ScVAsSe2 [P4/nmm] | r²SCAN+rVV10 | largest atom-resolved magnetic moment 1.23 μB | Js 0.00 T | magnitude of the spin polarisation of the Fermi-level density of states 0.00 % | energy of the lowest non-ferromagnetic order relative to the ferromagnetic state -69 meV per magnetic atom
Fe₄C [P312] | r2SCAN | largest atom-resolved magnetic moment 2.59 μB | Js 2.16 T | magnitude of the spin polarisation of the Fermi-level density of states 56 % | energy of the lowest non-ferromagnetic order relative to the ferromagnetic state 69.7 meV per magnetic atom
Na2Ni3Mn2Sn2O10 [P-1] | r2SCAN | largest atom-resolved magnetic moment 4.17 μB | Js 0.00 T | energy of the lowest non-ferromagnetic order relative to the ferromagnetic state -70 meV per magnetic atom
HfMn₂C₂ [P1̄] | r2SCAN (remark: the magnetic order is undecided) | largest atom-resolved magnetic moment 2.71 μB | Js 0.99 T | magnitude of the spin polarisation of the Fermi-level density of states 8 % | energy of the lowest non-ferromagnetic order relative to the ferromagnetic state 0.0 meV per magnetic atom
Li₃FeN₂ [I4̄2d] | r2SCAN | largest atom-resolved magnetic moment 3.22 μB | Js 0.00 T | energy of the lowest non-ferromagnetic order relative to the ferromagnetic state -646 meV per magnetic atom
ZnFe₂F₈ [P4̄] | r²SCAN+U | largest atom-resolved magnetic moment 4.07 μB | Js 0.00 T | energy of the lowest non-ferromagnetic order relative to the ferromagnetic state -72 meV per magnetic atom
Mn₄AlW₂SiO₁₂ [P1̄] | r²SCAN+U | largest atom-resolved magnetic moment 4.19 μB | Js 0.00 T | energy of the lowest non-ferromagnetic order relative to the ferromagnetic state -53 meV per magnetic atom
Fe2Co5Ga [P4/mmm] | r2SCAN | largest atom-resolved magnetic moment 3.03 μB | Js 1.86 T | magnitude of the spin polarisation of the Fermi-level density of states 46 % | energy of the lowest non-ferromagnetic order relative to the ferromagnetic state 182 meV per magnetic atom
La₆NbNi [Pmma] | r2SCAN (remark: the magnetic order is undecided) | largest atom-resolved magnetic moment 0.12 μB | Js 0.03 T | magnitude of the spin polarisation of the Fermi-level density of states 6 %
CoRhGe [Cmcm] | r2SCAN | largest atom-resolved magnetic moment 1.68 μB | Js 0.00 T | magnitude of the spin polarisation of the Fermi-level density of states 0.00 % | energy of the lowest non-ferromagnetic order relative to the ferromagnetic state -53.7 meV per magnetic atom
Mn3As2 [C2/m] | r²SCAN+rVV10 (remark: the magnetic order is undecided) | largest atom-resolved magnetic moment 4.04 μB | Js 0.55 T | magnitude of the spin polarisation of the Fermi-level density of states 27 % | energy of the lowest non-ferromagnetic order relative to the ferromagnetic state -105.8 meV per magnetic atom
Ca₃O₂ [Cmcm] | r2SCAN (remark: the magnetic order is undecided) | largest atom-resolved magnetic moment 0.05 μB | Js 0.01 T | magnitude of the spin polarisation of the Fermi-level density of states 13 %
MnScO₃ [P1̄] | r²SCAN+U | largest atom-resolved magnetic moment 3.31 μB | Js 0.00 T | energy of the lowest non-ferromagnetic order relative to the ferromagnetic state -15.4 meV per magnetic atom [measured: MnScO3 (hexagonal, P63cm): ordered moment 4 μB (for Mn, 4.2 K, approximate)]
AgNiPS4 [P1] | r²SCAN+rVV10 | largest atom-resolved magnetic moment 1.40 μB | Js 0.00 T | magnitude of the spin polarisation of the Fermi-level density of states 39 % | energy of the lowest non-ferromagnetic order relative to the ferromagnetic state -42 meV per magnetic atom
Co₂B₂O₃Se₃ [P1] | r²SCAN+rVV10 | largest atom-resolved magnetic moment 1.53 μB | Js 0.02 T | magnitude of the spin polarisation of the Fermi-level density of states 9 %
Mg₂MnVO₄ [Pmma] | r²SCAN+U | largest atom-resolved magnetic moment 4.14 μB | Js 0.00 T | energy of the lowest non-ferromagnetic order relative to the ferromagnetic state -150.1 meV per magnetic atom
Mn₂MoO₅ [I4₁/amd] | r²SCAN+U | largest atom-resolved magnetic moment 4.22 μB | Js 0.00 T | energy of the lowest non-ferromagnetic order relative to the ferromagnetic state -36 meV per magnetic atom
CoAlB₄ [Cmmm] | r2SCAN (remark: the magnetic order is undecided) | largest atom-resolved magnetic moment 0.35 μB | Js 0.00 T | magnitude of the spin polarisation of the Fermi-level density of states 0.00 % | energy of the lowest non-ferromagnetic order relative to the ferromagnetic state -3 meV per magnetic atom
Th2Mn3Si [R-3m] | r2SCAN (remark: the magnetic order is undecided) | largest atom-resolved magnetic moment 3.63 μB | Js 0.00 T | magnitude of the spin polarisation of the Fermi-level density of states 0.00 % | energy of the lowest non-ferromagnetic order relative to the ferromagnetic state -68 meV per magnetic atom
BiNi3O6 [Pc] | r²SCAN+U+rVV10 (remark: the magnetic order is undecided) | largest atom-resolved magnetic moment 1.66 μB | Js 0.00 T | energy of the lowest non-ferromagnetic order relative to the ferromagnetic state -9 meV per magnetic atom
MgZnNiPtS₄ [P4₂mc] | r²SCAN+rVV10 | largest atom-resolved magnetic moment 1.21 μB | Js 0.00 T | energy of the lowest non-ferromagnetic order relative to the ferromagnetic state -84 meV per magnetic atom
BaCoInO₄ [P2₁2₁2₁] | r²SCAN+U | largest atom-resolved magnetic moment 2.80 μB | Js 0.00 T | energy of the lowest non-ferromagnetic order relative to the ferromagnetic state -12 meV per magnetic atom
NaCoC [Cmce] | r2SCAN | largest atom-resolved magnetic moment 0.56 μB | Js 0.00 T | magnitude of the spin polarisation of the Fermi-level density of states 0.00 % | energy of the lowest non-ferromagnetic order relative to the ferromagnetic state -21 meV per magnetic atom
Mn2Pt4ZnGa [P4/mmm] | r2SCAN | largest atom-resolved magnetic moment 4.04 μB | Js 0.88 T | magnitude of the spin polarisation of the Fermi-level density of states 10 % | energy of the lowest non-ferromagnetic order relative to the ferromagnetic state 5 meV per magnetic atom
Ta₂MoFe₆ [R3̄m] | r2SCAN | largest atom-resolved magnetic moment 2.61 μB | Js 1.39 T | magnitude of the spin polarisation of the Fermi-level density of states 22 % | energy of the lowest non-ferromagnetic order relative to the ferromagnetic state 19 meV per magnetic atom
Na₃FeSc₂Ir₂O₉ [P6̄m2] | r2SCAN (remark: the magnetic order is undecided) | largest atom-resolved magnetic moment 3.68 μB | Js 0.10 T | energy of the lowest non-ferromagnetic order relative to the ferromagnetic state -324 meV per magnetic atom
Sc₃N [C2/m] | r2SCAN | largest atom-resolved magnetic moment 0.59 μB | Js 0.00 T | magnitude of the spin polarisation of the Fermi-level density of states 0.00 % | energy of the lowest non-ferromagnetic order relative to the ferromagnetic state -8 meV per magnetic atom
Mn₃Se₂S [R3̄m] | r²SCAN+rVV10 | largest atom-resolved magnetic moment 4.28 μB | Js 0.00 T | energy of the lowest non-ferromagnetic order relative to the ferromagnetic state -168 meV per magnetic atom
Bi₄Fe₂O₉ [Pc] | r²SCAN+U | largest atom-resolved magnetic moment 3.80 μB | Js 0.00 T | energy of the lowest non-ferromagnetic order relative to the ferromagnetic state -59 meV per magnetic atom
MnF₃ [P6/m] | r²SCAN+U+rVV10 | largest atom-resolved magnetic moment 3.30 μB | Js 0.75 T | energy of the lowest non-ferromagnetic order relative to the ferromagnetic state 13 meV per magnetic atom [measured: MnF3 (monoclinic, C2/c): ordered moment 4 μB (for Mn, neutron diffraction)]
Li₃Fe₂(P₂O₇)₂ [P1] | HSE06 | largest atom-resolved magnetic moment 4.09 μB | Js 0.04 T | energy of the lowest non-ferromagnetic order relative to the ferromagnetic state -6 meV per magnetic atom
Nb₄Mn₈AlSn₃ [Pm3̄m] | r²SCAN+rVV10 | largest atom-resolved magnetic moment 3.44 μB | Js 1.00 T | magnitude of the spin polarisation of the Fermi-level density of states 34 % | energy of the lowest non-ferromagnetic order relative to the ferromagnetic state 155 meV per magnetic atom